[r2SCAN] amorphous In-Zn-O with In:Zn = 1:3, Zn atom (bonded to 5 O; 1.97 Å from the defect) at an O vacancy holding one H (charge +1; as H on metal; the missing O was bonded to 1 In and 3 Zn; nearest metals In at 1.9 Å, Zn at 2.0 Å, Zn at 2.0 Å, Zn at 2.3 Å and Zn at 3.4 Å) (remark: not checked against measurements; a learned potential made the glass; includes a lasting rearrangement of the glass; without the cell's charged background, about 0.2 eV higher per unit of positive charge; with the core hole its sign may differ): initial-state Zn 1s core-level shift (CLS) from the mean Zn binding energy in the defect-free film = 0.36 eV, initial-state Zn 1s core-level binding energy shift relative to the same atom in the defect-free structure = 0.35 eV
[r2SCAN] amorphous multicomponent oxide with In, Ga and Zn cations in a mole ratio of 1:1:2, Zn atom (bonded to 4 O; 3.77 Å from the defect) at an O vacancy holding two H (charge +2; as one H on metal and a hydroxyl; the missing O was bonded to 2 In and 2 Zn; nearest metals In at 2.0 Å, Zn at 2.5 Å, In at 2.8 Å, Zn at 3.1 Å and Zn at 3.5 Å) (remark: not checked against measurements; a learned potential made the glass; without the cell's charged background, about 0.2 eV higher per unit of positive charge; with the core hole its sign may differ): initial-state Zn 1s core-level shift (CLS) from the mean Zn binding energy in the defect-free film = 0.23 eV, initial-state Zn 1s core-level binding energy shift relative to the same atom in the defect-free structure = 0.36 eV
[r2SCAN] amorphous In-Zn-O with In:Zn = 1:5, Zn atom (bonded to 5 O; to 4 O without the defect; 3.55 Å from the defect) at an O vacancy (charge 0; the missing O was bonded to 4 Zn; nearest metals Zn at 1.7 Å, Zn at 1.9 Å, Zn at 2.1 Å, Zn at 2.8 Å and Zn at 2.9 Å) (remark: not checked against measurements; a learned potential made the glass; it may ionize in a larger cell; with the core hole its sign may differ): initial-state Zn 1s core-level shift (CLS) from the mean Zn binding energy in the defect-free film = -0.18 eV, initial-state Zn 1s core-level binding energy shift relative to the same atom in the defect-free structure = -0.06 eV
[r2SCAN] amorphous InGaZnO4 of low density (4.75 g/cm³), Zn atom (neighbours O at 1.97, 2.03, 2.06 and 2.16 Å; H at 1.71 Å; nearest metal In at 2.99 Å; 1.71 Å from the defect) at interstitial H (charge -1; as H on metal; nearest metals Zn at 1.7 Å, In at 1.8 Å, Zn at 2.9 Å, In at 3.2 Å and Ga at 3.3 Å) (remark: not checked against measurements; a learned potential made the glass; usually not the lowest form at this charge; without the cell's charged background, about 0.2 eV higher per unit of positive charge; with the core hole its sign may differ): initial-state Zn 1s core-level shift (CLS) from the mean Zn binding energy in the defect-free film = 0.18 eV, initial-state Zn 1s core-level binding energy shift relative to the same atom in the defect-free structure = 0.38 eV
[r2SCAN] amorphous Ga-Zn-O with Ga:Zn = 1:5, Zn atom (bonded to 3 O; to 4 O without the defect; 1.70 Å from the defect) at an O vacancy (charge 0; the missing O was bonded to 2 Ga and 1 Zn; nearest metals Ga at 1.4 Å, Ga at 1.6 Å, Zn at 1.7 Å, Zn at 3.3 Å and Zn at 3.4 Å) (remark: not checked against measurements; a learned potential made the glass; with the core hole its sign may differ): initial-state Zn 1s core-level shift (CLS) from the mean Zn binding energy in the defect-free film = 0.77 eV, initial-state Zn 1s core-level binding energy shift relative to the same atom in the defect-free structure = 0.92 eV
[r2SCAN] amorphous In-Zn oxide (In:Zn = 2:1), Zn atom (neighbours O at 1.91, 1.94, 1.99 and 2.12 Å; nearest metal Zn at 3.03 Å), defect-free, quenched sample 1 (remark: not checked against measurements; a learned potential made the glass): initial-state Zn 1s core-level shift (CLS) from the mean Zn binding energy in the defect-free film = -0.02 eV
[r2SCAN] amorphous multicomponent oxide with In, Ga and Zn cations in a mole ratio of 1:1:4, Zn atom (bonded to 4 O; 3.94 Å from the defect) at an O vacancy holding one H (charge -1; as H on metal; the missing O was bonded to 1 In, 1 Ga and 1 Zn; nearest metals Ga at 2.0 Å, In at 2.1 Å, Zn at 2.4 Å, In at 3.2 Å and Zn at 3.5 Å) (remark: not checked against measurements; a learned potential made the glass; it may ionize in a larger cell; metals trap two of the electrons, and in HSE06 such forms are almost never as stable as charge +1; without the cell's charged background, about 0.2 eV higher per unit of positive charge; with the core hole its sign may differ): initial-state Zn 1s core-level shift (CLS) from the mean Zn binding energy in the defect-free film = 0.10 eV, initial-state Zn 1s core-level binding energy shift relative to the same atom in the defect-free structure = -0.20 eV
[r2SCAN] amorphous Ga-Zn-O with Ga:Zn = 1:2, Zn atom (bonded to 4 O; 3.57 Å from the defect) at interstitial H (charge -1; as H on metal; nearest metals Zn at 1.6 Å, Zn at 1.7 Å, Zn at 2.9 Å, Ga at 3.0 Å and Zn at 3.2 Å) (remark: not checked against measurements; a learned potential made the glass; usually not the lowest form at this charge; without the cell's charged background, about 0.2 eV higher per unit of positive charge; with the core hole its sign may differ): initial-state Zn 1s core-level shift (CLS) from the mean Zn binding energy in the defect-free film = 0.10 eV, initial-state Zn 1s core-level binding energy shift relative to the same atom in the defect-free structure = 0.06 eV
[r2SCAN] amorphous multicomponent oxide with In, Ga and Zn cations in a mole ratio of 5:1:6, Zn atom (bonded to 4 O; 2.78 Å from the defect) at an O vacancy (charge 0; the missing O was bonded to 1 In, 1 Ga and 2 Zn; nearest metals Ga at 1.7 Å, In at 1.8 Å, Zn at 1.9 Å, Zn at 2.8 Å and Zn at 2.9 Å) (remark: not checked against measurements; a learned potential made the glass; with the core hole its sign may differ): initial-state Zn 1s core-level shift (CLS) from the mean Zn binding energy in the defect-free film = 0.10 eV, initial-state Zn 1s core-level binding energy shift relative to the same atom in the defect-free structure = -0.04 eV
[r2SCAN] amorphous In-Ga-Zn oxide (In:Ga:Zn = 2:1:1), Zn atom (neighbours O at 1.95, 2.03 and 2.05 Å; H at 1.65 Å; nearest metal Zn at 2.97 Å; 1.65 Å from the defect) at an O vacancy holding one H (charge +1; as H on metal; the missing O was bonded to 1 In, 1 Ga and 1 Zn; nearest metals Zn at 1.7 Å, In at 2.1 Å, Ga at 2.5 Å, Ga at 3.0 Å and Zn at 3.6 Å) (remark: not checked against measurements; a learned potential made the glass; includes a lasting rearrangement of the glass; without the cell's charged background, about 0.2 eV higher per unit of positive charge; with the core hole its sign may differ): initial-state Zn 1s core-level shift (CLS) from the mean Zn binding energy in the defect-free film = 0.60 eV, initial-state Zn 1s core-level binding energy shift relative to the same atom in the defect-free structure = 0.55 eV
[r2SCAN] amorphous multicomponent oxide with In, Ga and Zn cations in a mole ratio of 5:1:3, Zn atom (bonded to 3 O; to 4 O without the defect; 2.56 Å from the defect) at an O vacancy (charge +2; the missing O was bonded to 3 In and 1 Zn; nearest metals In at 2.3 Å, In at 2.3 Å, Zn at 2.6 Å, In at 2.6 Å and In at 3.7 Å) (remark: not checked against measurements; a learned potential made the glass; without the cell's charged background, about 0.2 eV higher per unit of positive charge; with the core hole its sign may differ): initial-state Zn 1s core-level shift (CLS) from the mean Zn binding energy in the defect-free film = 1.04 eV, initial-state Zn 1s core-level binding energy shift relative to the same atom in the defect-free structure = 0.45 eV
[r2SCAN] amorphous multicomponent oxide with In, Ga and Zn cations in a mole ratio of 2:1:3, Zn atom (bonded to 4 O; to 5 O without the defect; 3.89 Å from the defect) at an O vacancy holding one H (charge +1; as H on metal; the missing O was bonded to 1 In and 2 Zn; nearest metals Zn at 2.0 Å, Zn at 2.2 Å, In at 2.5 Å, Zn at 3.0 Å and In at 3.1 Å) (remark: not checked against measurements; a learned potential made the glass; without the cell's charged background, about 0.2 eV higher per unit of positive charge; with the core hole its sign may differ): initial-state Zn 1s core-level shift (CLS) from the mean Zn binding energy in the defect-free film = -0.39 eV, initial-state Zn 1s core-level binding energy shift relative to the same atom in the defect-free structure = 0.04 eV
[r2SCAN] amorphous In-Ga-Zn oxide (In:Ga:Zn = 1:2:1), Zn atom (bonded to 3 O and 1 H; to 4 O without the defect; 1.92 Å from the defect) at an O vacancy holding two H (charge 0; as two H on metals; the missing O was bonded to 1 In, 2 Ga and 1 Zn; nearest metals Zn at 1.9 Å, Ga at 2.0 Å, In at 2.2 Å, Ga at 3.0 Å and Ga at 3.2 Å) (remark: not checked against measurements; a learned potential made the glass; includes a lasting rearrangement of the glass; with the core hole its sign may differ): initial-state Zn 1s core-level shift (CLS) from the mean Zn binding energy in the defect-free film = 0.30 eV, initial-state Zn 1s core-level binding energy shift relative to the same atom in the defect-free structure = 0.72 eV
[r2SCAN] amorphous multicomponent oxide with In, Ga and Zn cations in a mole ratio of 2:1:2, Zn atom (bonded to 4 O; 2.72 Å from the defect) at an O vacancy (charge +2; the missing O was bonded to 2 In and 2 Zn; nearest metals In at 2.4 Å, Zn at 2.7 Å, In at 2.8 Å, Zn at 3.2 Å and In at 3.6 Å) (remark: not checked against measurements; a learned potential made the glass; includes a lasting rearrangement of the glass; without the cell's charged background, about 0.2 eV higher per unit of positive charge; with the core hole its sign may differ): initial-state Zn 1s core-level shift (CLS) from the mean Zn binding energy in the defect-free film = 0.41 eV, initial-state Zn 1s core-level binding energy shift relative to the same atom in the defect-free structure = 0.36 eV
[r2SCAN] amorphous In-Ga-Zn oxide (In:Ga:Zn = 3:1:1), Zn atom (bonded to 4 O; 2.78 Å from the defect) (the lower in shift of 2 such) at an O vacancy holding two H (charge 0; as two H on metals; the missing O was bonded to 1 In and 3 Zn; nearest metals Zn at 1.9 Å, Zn at 2.1 Å, In at 2.1 Å, Zn at 2.8 Å and Zn at 3.3 Å) (remark: not checked against measurements; a learned potential made the glass; with the core hole its sign may differ): initial-state Zn 1s core-level shift (CLS) from the mean Zn binding energy in the defect-free film = 0.01 eV, initial-state Zn 1s core-level binding energy shift relative to the same atom in the defect-free structure = 0.03 eV
[r2SCAN] amorphous In-Zn-O with In:Zn = 1:2, Zn atom (bonded to 4 O; 3.72 Å from the defect) at interstitial H (charge -1; as a hydroxyl; nearest metals Zn at 2.5 Å, Zn at 2.5 Å, In at 2.5 Å, Zn at 2.6 Å and Zn at 2.8 Å) (remark: not checked against measurements; a learned potential made the glass; metals trap two of the electrons, and in HSE06 such forms are almost never as stable as charge +1; without the cell's charged background, about 0.2 eV higher per unit of positive charge; with the core hole its sign may differ): initial-state Zn 1s core-level shift (CLS) from the mean Zn binding energy in the defect-free film = -0.31 eV, initial-state Zn 1s core-level binding energy shift relative to the same atom in the defect-free structure = -0.43 eV
[r2SCAN] amorphous multicomponent oxide with In, Ga and Zn cations in a mole ratio of 2:2:1, Zn atom (neighbours O at 1.99, 2.03, 2.05, 2.09 and 2.44 Å; nearest metal Zn at 2.97 Å), pristine, quenched model 6 (remark: not checked against measurements; a learned potential made the glass): initial-state Zn 1s core-level shift (CLS) from the mean Zn binding energy in the defect-free film = 0.11 eV
[r2SCAN] amorphous In-Zn-O with In:Zn = 1:1, Zn atom (bonded to 3 O and 1 H; to 4 O without the defect; 1.89 Å from the defect) at an O vacancy holding one H (charge +1; as H on metal; the missing O was bonded to 2 In and 1 Zn; nearest metals Zn at 1.9 Å, In at 1.9 Å, In at 2.1 Å, Zn at 3.4 Å and Zn at 3.5 Å) (remark: not checked against measurements; a learned potential made the glass; without the cell's charged background, about 0.2 eV higher per unit of positive charge; with the core hole its sign may differ): initial-state Zn 1s core-level shift (CLS) from the mean Zn binding energy in the defect-free film = 0.74 eV, initial-state Zn 1s core-level binding energy shift relative to the same atom in the defect-free structure = 1.13 eV
[r2SCAN] amorphous multicomponent oxide with In, Ga and Zn cations in a mole ratio of 1:3:6, Zn atom (bonded to 4 O; to 5 O without the defect; 3.51 Å from the defect) at an O vacancy holding one H (charge -1; as H on metal; the missing O was bonded to 1 Ga and 3 Zn; nearest metals Zn at 1.4 Å, Zn at 1.4 Å, Zn at 1.6 Å, Zn at 3.4 Å and Zn at 3.4 Å) (remark: not checked against measurements; a learned potential made the glass; metals trap two of the electrons, and in HSE06 such forms are almost never as stable as charge +1; without the cell's charged background, about 0.2 eV higher per unit of positive charge; with the core hole its sign may differ): initial-state Zn 1s core-level shift (CLS) from the mean Zn binding energy in the defect-free film = 0.15 eV, initial-state Zn 1s core-level binding energy shift relative to the same atom in the defect-free structure = 0.13 eV
[r2SCAN] amorphous multicomponent oxide with In, Ga and Zn cations in a mole ratio of 3:2:1, Zn atom (bonded to 4 O; 2.36 Å from the defect) at an O vacancy holding one H (charge -1; as H on metal; the missing O was bonded to 2 In, 1 Ga and 1 Zn; nearest metals Ga at 2.1 Å, In at 2.1 Å, Zn at 2.4 Å, In at 2.5 Å and In at 3.6 Å) (remark: not checked against measurements; a learned potential made the glass; metals trap two of the electrons, and in HSE06 such forms are almost never as stable as charge +1; includes a lasting rearrangement of the glass; without the cell's charged background, about 0.2 eV higher per unit of positive charge; with the core hole its sign may differ): initial-state Zn 1s core-level shift (CLS) from the mean Zn binding energy in the defect-free film = 0.38 eV, initial-state Zn 1s core-level binding energy shift relative to the same atom in the defect-free structure = 0.13 eV
[r2SCAN] amorphous multicomponent oxide with In, Ga and Zn cations in a mole ratio of 4:1:1, Zn atom (neighbours O at 1.91, 1.91 and 2.06 Å; H at 1.64 Å; nearest metal Ga at 3.01 Å; 1.64 Å from the defect) at an O vacancy holding one H (charge -1; as H on metal; the missing O was bonded to 3 In and 1 Zn; nearest metals Ga at 1.7 Å, In at 1.7 Å, In at 2.5 Å, In at 2.9 Å and Zn at 3.2 Å) (remark: not checked against measurements; a learned potential made the glass; metals trap two of the electrons, and in HSE06 such forms are almost never as stable as charge +1; without the cell's charged background, about 0.2 eV higher per unit of positive charge; with the core hole its sign may differ): initial-state Zn 1s core-level shift (CLS) from the mean Zn binding energy in the defect-free film = 0.04 eV, initial-state Zn 1s core-level binding energy shift relative to the same atom in the defect-free structure = 0.43 eV